crystal	system	method	remark	result
amorphous SiO2 with 4.1 OH per nm²	band of the symmetric Si-Cl stretch of Cl bonded to Si (mixed with the motion of the slab's own bonds; skeletal bend at Si bonded to three Cl and O; one mode per cell) at the reacting site before the step O-H* + O-SiCl3* → (O)2SiCl2* + HCl (earlier: SiCl4 binds at O-H and loses Cl as HCl), 1.5 nm² cell	rev-vdW-DF2	not checked against measurements; one small patch, and a learned potential made the glass; less sure, as it couples to atoms that were held	infrared intensity I_⊥ (per cell, field perpendicular to the surface plane) 14 km/mol
bare (0001) facet of β-phase Si3N4	band of the antisymmetric C-H stretch of CH2 bonded to C and N (one mode per cell) at the reacting site after the step Hf(NEtMe)4 → Hf(NEtMe)3* + NEtMe*, cell covering 1.5 square nanometres	GGA-PBEsol	not checked against measurements; the product may have lower forms; rough, from few k-points	IR band intensity per simulation cell (sum over both field directions parallel to the surface) 55 km/mol
Si(100)-(2×1), with one OH and one H on each dimer, and every OH on the same side of the row	band of the Si-H stretch of SiH bonded to three Si (one mode per cell) at the reacting site after the step O-H* + HfCl4 → O-HfCl3* + HCl, 1.2 nm² cell	GGA-PBEsol	not checked against measurements; the product may have lower forms	infrared intensity I_⊥ (per cell, field perpendicular to the surface plane) 3.3 km/mol
(OH + H)/Ge(100)-(2×1) with one pair on every dimer and all pairs oriented alike along the row	band of the Ge-O stretch of OH bonded to Ge (2 modes per cell) at the reacting site after the step O-H* + SiMe3(NMe2) → O-SiMe3* + HNMe2, cell covering 1.3 square nanometres	rev-vdW-DF2	not checked against measurements; the product may have lower forms	infrared intensity I_⊥ (per cell, field perpendicular to the surface plane) 32 km/mol
α-Al2O3(0001) (hydroxylated, bridging OH: 15.3 nm⁻²)	band of the O-H stretch of OH bonded to two Al (the higher in wavenumber of 2 such; 2 modes per cell) at the reacting site before the step O-H* + MoOCl4 → O-MoOCl3* + HCl, cell covering 1.4 square nanometres	GGA-PBEsol	not checked against measurements	infrared intensity I_⊥ (per cell, field perpendicular to the surface plane) 24 km/mol
clean Si0.75Ge0.25(001)-2×1	band of the Si-Si stretch of SiH2 bonded to Si (one mode per cell) at the reacting site after the step Si2H6(g) → Si2H5* + H* (at the two atoms of one dimer (bare Si and bare Si)), 2.4 nm² cell	r²SCAN+rVV10	not checked against measurements; this method's intensities are noisy on Si and Ge, and weak ones by twofold or more; the product may have lower forms	infrared intensity I_⊥ (per cell, field perpendicular to the surface plane) 1.2 km/mol